{"compound": "monoclinic NbMoSe4", "space_group": "No. 12", "system": "2D form, number of layers: 1", "method": "r²SCAN+D3(BJ)", "work function [eV]": 5.64}
{"compound": "tetragonal Ba4Mg5La(110)", "space_group": "No. 123", "system": "8.9 Å thick film", "method": "DFT-r2SCAN", "work function [eV]": 2.64}
{"compound": "CoCu2Al4", "space_group": "C2/m", "system": "(110) surface, 7.9 Å film", "method": "BEEF-vdW", "work function [eV]": 4.45}
{"compound": "rhombohedral Pd2Te3(10-11)", "space_group": "No. 167", "system": "11.5 Å thick film", "method": "DFT-HSE06", "work function [eV]": 5.12}
{"compound": "trigonal MgPd3Cu2(10-10)", "space_group": "No. 164", "system": "11.1 Å thick film", "method": "DFT-HSE06", "remark": "doubtful: the k-mesh, or the interpolation on it, may be too coarse", "work function [eV]": 4.44}
{"compound": "PtTa2Se6", "system": "2D form", "method": "r²SCAN-L", "work function [eV]": 4.99}
{"compound": "Nb6Mo", "space_group": "C2/m", "system": "(100) surface, 15.3 Å film", "method": "SOGGA", "work function [eV]": 3.94}
{"compound": "Ti4IrRh", "space_group": "P4/mmm", "system": "(101) surface, 11.6 Å film", "method": "HSEsol+SOC", "work function [eV]": 3.39}
{"compound": "Pd2Sn", "space_group": "P-62m", "system": "(10-10) surface, 6.4 Å film", "method": "DFT-r2SCAN", "work function [eV]": 4.58}
{"compound": "rhombohedral La2IrAg(10-10)", "space_group": "No. 166", "system": "12.1 Å thick film", "method": "optB88-vdW", "remark": "doubtful: the cells may differ in a second way, such as a distortion that only some of them made, so their differences needn't come from the stated change", "work function [eV]": 2.36}
{"compound": "tetragonal BaMn2Ge2(101)", "space_group": "No. 139", "system": "11.5 Å thick film", "method": "DFT-r2SCAN", "work function [eV]": 4.20}
{"compound": "tetragonal La5PtZn4(110)", "space_group": "No. 123", "system": "5.2 Å thick film", "method": "DFT-r2SCAN", "work function [eV]": 2.72}
{"compound": "tetragonal V2Pt3(110)", "space_group": "No. 139", "system": "7.6 Å thick film", "method": "DFT-r2SCAN", "work function [eV]": 4.94}
{"compound": "BaZn", "space_group": "Pm-3m", "system": "(110) surface, 5.6 Å film", "method": "vdW-DF-cx", "work function [eV]": 0.82}
{"compound": "orthorhombic LaRh2Zn5(010)", "space_group": "No. 71", "system": "7.5 Å thick film", "method": "DFT-HSE06", "work function [eV]": 3.84}
{"compound": "tetragonal Au5Ag4Ge(101)", "space_group": "No. 123", "system": "8.6 Å thick film", "method": "MS-B86bl", "work function [eV]": 4.44}
{"compound": "Ca3Mg2In2", "system": "(001)-oriented slab, roughly 10 angstroms thick, using the ordered phase's crystallographic axes, outermost calcium atoms replaced by lithium", "method": "DFT-r2SCAN", "work function [eV]": 3.35}
{"compound": "triclinic V2Ni13(010)", "space_group": "No. 2", "system": "11.4 Å thick film", "method": "DFT-HSE06", "work function [eV]": 4.51}
{"compound": "monoclinic V6Mo(100)", "space_group": "No. 12", "system": "8.9 Å thick film", "method": "DFT-PBEsol", "work function [eV]": 4.00}
{"compound": "MnFe2Ge", "system": "(110)-oriented slab, thickness ≈ 8 Å, Ru substituted for the outermost Fe", "method": "DFT-HSE06", "remark": "doubtful", "work function [eV]": 4.58}
{"compound": "monoclinic Ta3TiC3Si(010)", "space_group": "No. 8", "system": "7.6 Å thick film", "method": "DFT-PBEsol", "work function [eV]": 3.82}
{"compound": "tantalum carbosulfide", "system": "2D form", "method": "DFT-r2SCAN", "work function [eV]": 5.49}
{"compound": "YCu3Ga2", "space_group": "P63/mmc", "system": "(10-10) surface, 10.6 Å film", "method": "DFT-PBEsol", "work function [eV]": 4.41}
{"compound": "CeAgSi2", "space_group": "Cmcm", "system": "(001) surface, 4.1 Å film", "method": "BEEF-vdW", "remark": "doubtful", "work function [eV]": 4.01}